Calculated properties

compound, space group, system, theory, remark, result
clean surface of HfO₂ in the amorphous phase, -, "O atom (bonded to H and C, and to Hf of the surface; donating an H bond to O) of intact adsorbed EtOH, surface coverage 0.84 nm⁻²", HSE06 ΔSCF on r2SCAN+rVV10 geometries, "its lab check passed, but had no case like this; one small patch, and a learned potential made the glass; at best metastable, as a reacted form is lower", "core-level O 1s binding energy (from the vacuum level of the adsorbate-free surface, calibrated to one measured line) 537.87 eV; core-level O 1s binding-energy shift (relative to the substrate's own line) 2.25 eV"
one adsorbed zirconium atom at a step with a triangular microfacet (B type) on the (111) surface of iridium, -, -, RPBE, -, energy at the step's foot relative to the terrace -0.770 eV
Al diffusion along the Σ13 (431)[-111] symmetric tilt grain boundary in fcc Cu, -, -, DFT (PBEsol), the same calculation in r2SCAN missed its lab check; may depend on the cell's width, "activation energy in the easiest direction minus the bulk's -0.45 eV; activation energy in the easiest direction minus the bulk's, plus the segregation energy -0.69 eV"
ordered Mg₀.₅Zn₀.₅Se, P-4m2, "interstitial Ru (Ruᵢ), ordered alloy", r2SCAN+rVV10 with HSE06 band edges, a lower state may be missing, highest stable charge 2 e
(0001) surface of β-Si₃N₄ covered with NH₂ (6.0 nm⁻²) and NH (6.0 nm⁻²), -, "reaction N-H* + Zr(MeCp)2Me(OMe) → N-Zr(MeCp)2(OMe)* + CH4 (first ligand exchange), slab area 1.50 nm² per cell", transition-state theory on HSE06-D3(BJ)//r2SCAN+rVV10 with a ωB97M-V cluster correction, r2SCAN+rVV10 missed its lab check on barriers, "log10 of the rate constant of crossing the barrier in s⁻¹ (from the adsorbed state, 100 °C) -11.4; log10 of the rate constant of crossing the barrier in s⁻¹ (from the adsorbed state, 200 °C) -6.4; log10 of the rate constant of crossing the barrier in s⁻¹ (from the adsorbed state, 300 °C) -3.1; log10 of the rate constant of crossing the barrier in s⁻¹ (from the adsorbed state, 400 °C) -0.8"
W(110) (clean surface), -, "Cl atom (bonded to 3 W of the surface; one of 3 alike) of reacted InCl3 (split into In (on W) and 3 × Cl (on W)), surface coverage 0.88 nm⁻²", PBEsol ΔSCF on r2SCAN+rVV10 geometries, "its lab check passed, but had no case like this; other products may be lower", "core-level Cl 2p3/2 binding energy (from the Fermi level, calibrated to one measured line) 199.66 eV"
"OH-terminated SiO₂(101) (α-cristobalite, single silanols, 4.9 OH nm⁻²)", -, "etch step (*O)3Si(OCH3) + HF(g) → (*O)2SiF(OCH3) + *OH (HF breaking the Si-O back bond), supercell cross-section 1.63 nm²", r2SCAN+rVV10, the product has a lower form, zero-point correction to the reaction energy (from the separated reactants to the product) 0.10 eV
a-Al₃O₃N, -, "reaction Al-N + NH3 → Al-NH2 + H-N of one molecule with one Al-N bond, at one 1.88 Å bond picked for a low transition state and for a low product, with the attacked Al bonded to 4 O and 1 N, and the leaving N to 4 Al at angles of 89°, 109° and 110° to the bond", r2SCAN+rVV10, not checked against measurements; a learned potential made the glass; other bonds change too; the search is unsure in glasses with a metal, energy of the molecule beside the bond before it reacts (relative to the free gas and the empty glass) 0.40 eV
the reaction AlH3(N(CH3)3)* → AlH3* + N(CH3)3* on Al-terminated RuAl(100) precovered with 13.0 F per nm², -, 1.07 nm² cell, harmonic transition-state theory on rev-vdW-DF2, "this method missed its lab check on clean surfaces' barriers; the layer rearranges into a higher form than its reference, and a lower one may exist; an adsorbed state may be short-lived; the surface itself rearranges; only an estimate, as no saddle converged; may be too fast, as any rise to the separated fragments isn't counted", log10 of the forward rate constant in s⁻¹ (200 °C) -1.6; log10 of the forward rate constant in s⁻¹ (300 °C) 1.0; log10 of the forward rate constant in s⁻¹ (400 °C) 2.8
alpha-Ge, -, "complex formed by the vacancy and a substitutional C impurity (V_{Ge}–C_{Ge}), energetically preferred configuration in each charge state", hybrid DFT (HSE06), the spin is unsure, lowest principal value of the elastic dipole (positive if it expands the crystal) (charge 0) -26.1 eV; middle principal value of the elastic dipole (positive if it expands the crystal) (charge 0) -15.2 eV; highest principal value of the elastic dipole (positive if it expands the crystal) (charge 0) -1.4 eV
(O₂)_i in a-InZnO (In:Zn = 1:3), -, "at a site beside a void where it rests at charge 0 as a triplet O2 molecule, with O bonded to Zn at 2.45 Å, In at 2.46 Å, and O bonded to Zn at 2.34 Å, Fermi level at the conduction band minimum, against O2 gas", DFT (r2SCAN), "a learned potential made the glass; not checked against measurements, and a related check on crystals missed; without dispersion; one site in one model; in a larger cell the conduction band may take its electrons", formation energy (charge -2) 0.22 eV
beta-Ga₂O₃, C2/m, "Ta atom occupying a Ga lattice site (Ta_{Ga}), charge +1, spin 1/2, on the Ga site with 6 O at a mean 2.00 Å, about Cs symmetry, nucleus: O with 2 Ga at 1.85 to 1.97 Å and 1 Ta at 2.01 Å, 2.01 Å from the atom with the most spin, mean of 2 alike", DD-PBE0 on HSE06 geometries, sensitive to the k-mesh, isotropic ¹⁷O hyperfine coupling a 4.12 MHz; axial ¹⁷O hyperfine coupling b (A∥ = a + 2b) -4.37 MHz; net spin on the atom (in its Voronoi cell) 0.050 electrons
baddeleyite (O₂Zr), -, "Pt hopping between interstitial positions, path: the lowest for long-range travel along one line, charge +2", DFT (r2SCAN), a rival form or path lies close; not checked against measurements, migration volume (positive if pressure raises the barrier) 5.9 Å³; slope of the migration barrier with tensile biaxial strain in the (001) plane -19 meV/%; slope of the migration barrier with tensile strain under uniaxial stress along [100] 116 meV/%
O-deficient site (V_O) with added H close to the a-La₂O₃/a-SiO₂ interface, -, "in the amorphous La₂O₃, 1.8 Å away from interface 1", hybrid DFT (HSE06), one site in one model; the passivant doesn't stay bonded at the defect; includes a wider rearrangement of the stack; an unsure charge correction; this method missed its lab check, transition level above valence band of amorphous La2O3 (+3/+1) 3.19 eV
corundum (Al₂O₃), -, "interstitial P (Pᵢ), q = -1, n_def = 1 × 10²⁰ cm⁻³, no scattering by free carriers", PBEsol (partly with r2SCAN force constants) + T-matrix and Boltzmann transport, the same calculation in r2SCAN missed its lab check on dopants that give free carriers; the defect's scattering is probably a little low, mean phonon-defect scattering rate from the force-constant change alone (2 THz) 3.9 ns⁻¹; mean phonon-defect scattering rate from the force-constant change alone (3 THz) 28 ns⁻¹; mean phonon-defect scattering rate from the force-constant change alone (4 THz) 230 ns⁻¹; mean phonon-defect scattering rate from the force-constant change alone (6 THz) 280 ns⁻¹; mean phonon-defect scattering rate from the force-constant change alone (8 THz) 240 ns⁻¹; mean phonon-defect scattering rate from the force-constant change alone (12 THz) 270 ns⁻¹
A-type La₂O₃, -, "complex formed by a Si atom occupying a La lattice site and a F atom occupying an O lattice site (Si_{La}–F_{O}), charge 0, at a 4-fold site of O, C1 but nearly Cs symmetry, atom: the defect's Si, with 3 O as neighbours", DFT (r2SCAN), -, "on-site force constant (stiffest axis, with all other atoms held) 23.3 eV/Å²; on-site force constant (middle axis, with all other atoms held) 21.7 eV/Å²; on-site force constant (softest axis, with all other atoms held) 13.9 eV/Å²"
unmodified rhodium (111), -, "ordered monolayer of the thiol C12H10S (R-SH → RS* + ½ H2, R = biphenyl-4-yl)", r2SCAN+rVV10 on rev-vdW-DF2 geometries, "not checked against measurements; a small difference, which magnifies errors", "reaction energy per added molecule (on going from 3.22 to 4.02 per nm², negative if favourable) -2.5 eV; reaction energy per added molecule (on going from 4.02 to 4.60 per nm², negative if favourable) -1.3 eV"
aqueous scission of the silicon–oxygen bond in Si(OH)₃-OSi(OH)₂F (a molecular model for SiO₂) by HF in the presence of H₃O⁺, -, "with 3 extra water molecules treated explicitly, 1 mol L⁻¹ preassembled etchant, via an associative pathway", ωB97M-V/C-PCM//B3LYP-D4, "this method missed its lab check; in ωB97M-V/SMD it lies below a neighboring minimum, so is no barrier from that side", "Gibbs energy of the second transition state relative to the separated reactants (H transfer, 25 °C) 48.9 kJ/mol; Gibbs energy of the third transition state relative to the separated reactants (Si-O breaks and H transfer, 25 °C) 44.4 kJ/mol"
ordered Hf₀.₅Zr₀.₅O₂, Pc, "complex formed by a Mg atom occupying a Hf lattice site and a C atom occupying an O lattice site (Mg_{Hf}–C_{O}), polar orthorhombic phase, Hf and Zr in alternate (001) planes, charge -1, spin 1/2, on the O site with 2 Hf and 1 Zr at a mean 2.11 Å, about C1 symmetry, nucleus: C with 1 O at 1.40 Å, 1 Hf at 2.21 Å, 2 Zr at 2.31 to 2.54 Å and 1 Mg at 2.33 Å, part of the defect and with the most spin", r2SCAN on HSE06 geometries, -, net spin on the atom (in its Voronoi cell) 0.611 electrons
cubic TeZn, -, "Br atom occupying a Te lattice site (Br_{Te}), chemical potentials referenced to the elemental phases", rev-vdW-DF2 with HSE06 band edges, not checked against measurements, formation energy with Fermi level in mid gap 0.30 eV; most stable charge with Fermi level in mid gap 1 e
non-crystalline Ga-Zn oxide of metal composition Ga:Zn = 1:2, -, "Zn atom (neighbours O at 1.97 and 1.97 Å; H at 1.62 Å; nearest metal Ga at 2.74 Å; 1.22 Å from the defect) at an O vacancy holding one H (charge 0; as H on metal; the missing O was bonded to 1 Ga and 2 Zn; nearest metals Zn at 1.2 Å, Ga at 1.7 Å, Zn at 2.5 Å, Zn at 3.3 Å and Ga at 3.4 Å)", LAK on r2SCAN geometries, not checked against measurements; a learned potential made the glass; it may ionize in a larger cell; the isotropic part lacks core polarization; this form is never the stable one in HSE06, isotropic ⁶⁷Zn hyperfine coupling 36.0 MHz; principal ⁶⁷Zn hyperfine value (smallest in size) 23.7 MHz; principal ⁶⁷Zn hyperfine value (middle in size) 28.0 MHz; principal ⁶⁷Zn hyperfine value (largest in size) 56.4 MHz
"amorphous multicomponent oxide with In, Ga and Zn cations in a mole ratio of 1:1:4", -, "O atom (bonded to 2 In and 2 Zn; 2.57 Å from the defect) at interstitial H (charge -1; as H on metal; nearest metals Zn at 1.9 Å, In at 1.9 Å, Zn at 2.2 Å, Zn at 2.5 Å and Zn at 3.2 Å)", LAK on r2SCAN geometries, "such values missed their lab check; a learned potential made the glass; usually not the lowest form at this charge; includes a lasting rearrangement of the glass; the sign means little, as η is near 1", quadrupole coupling C_Q of ¹⁷O 1.65 MHz
gaseous VMe2, -, name: dimethylvanadium, binary-encounter-Bethe (BEB) theory on G0W0 levels//ωB97X-D3(BJ), not checked against measurements, peak total electron-impact ionization cross section 11.8 Å²; electron energy at the peak of the ionization cross section 71 eV
amorphous In-Ga-Zn oxide (In:Ga:Zn = 2:1:2), -, "O atom (bonded to 3 In and 1 Zn; 3.47 Å from the defect) at an O vacancy with one H 3.2 Å away (charge -1; as H on metal; the missing O was bonded to 1 In, 1 Ga and 2 Zn; the metals nearest to the vacant site are Ga at 1.5 Å, In at 1.9 Å, Zn at 2.2 Å, In at 3.0 Å and In at 3.6 Å)", HSE06 on r2SCAN geometries, "such values missed their lab check; a learned potential made the glass; metals trap two of the electrons, and in HSE06 such forms are almost never as stable as charge +1", quadrupole coupling C_Q of ¹⁷O -2.19 MHz